Calculated properties

compound	case	theory	isotropic ¹⁴N hyperfine coupling a [MHz]	axial ¹⁴N hyperfine coupling b (A∥ = a + 2b) [MHz]	quadrupole coupling eQVzz/h of ¹⁴N [MHz]	field-gradient asymmetry η	net spin on the atom (in its Voronoi cell) [electrons]	net s spin on the atom (in its PAW sphere) [electrons]
AlN	substitutional gold on the aluminum site (Au_Al), charge 0, spin 1, about C1 symmetry, nucleus: N with 3 Al at 1.83 to 1.88 Å and 1 Au at 2.12 Å, 2.12 Å from the atom with the most spin	HSE06	4.19	4.47	2.63	0.18	0.207	0.006